When S3SeTeZn5 (R3m, no. 160) (-1.5% biaxial strain in the (10-10) plane) is calculated with Stillinger-Weber (force field), the E_strained − E_unstrained is 4.876 meV per atom and the mean biaxial stress (tension positive) is -2.389 GPa.
Measurements on BMn (Pnma) find a band gap of 0 eV (a metal, no gap). When CrB-type BMn is calculated with LDA, the calculated E_gap is 0.00 eV.
When In2PSb (Cm) is calculated with HISS, the mean atomic volume is 29.4 Å^3/atom.
We ran PBEsol on AuHf3 (Pm-3n, no. 223) and found that its formation energy per atom is -0.32 eV/atom.
We ran optPBE-vdW on Cs2Pb2Se4Sr (C2/m, no. 12) (-1% biaxial strain in the (001) plane) and found that its calculated lowest direct bandgap is 1.175 eV.
We ran PBEsol on Li2NaP (Fm-3m, no. 225) and found that its min. optical phonon freq. at Γ (imag. as negative) is 192.4 cm^-1, its average high-frequency dielectric constant is 6.949, its n∞ (orientational average) is 2.636 and its signed birefringence (nε − nω) is 0.000.
When BaPdGe3 (I4mm) is calculated with PBEsol, the calculated E_gap is 0.00 eV.
We ran HSE06 on FeO3Ru (Amm2, no. 38) (remark: not the ground state; doubtful) and found that its maximum atom-resolved spin moment is 4.083 Bohr magnetons.
We ran mTASK on NaInSnF6 (P312) and found that its calculated lowest direct bandgap is 5.250 eV.
When CaCu2ScSi2 (P-3m1, no. 164) is calculated with PBEsol, the single-crystal elastic constant C33 is 100.9 GPa, the single-crystal elastic constant C44 is 45.64 GPa, the direction-averaged Drude plasma frequency is 3.679 eV, the in-plane Drude plasma frequency is 3.934 eV, the c-axis unscreened plasma energy is 3.109 eV and the ⟨ρλ⟩ (orientational average) is 18.06 10⁻¹⁶ Ω m².
We ran PET-MAD-S 1.6 (machine-learned potential) on BaSrTe2 (P4/mmm, no. 123) and found that its mean atomic volume is 40.7 Å^3/atom.
We ran HSE06 on CaF6NaRb2 (Fm-3m, no. 225) (at 12 GPa) and found that its mean atomic volume is 14.5 Å^3/atom.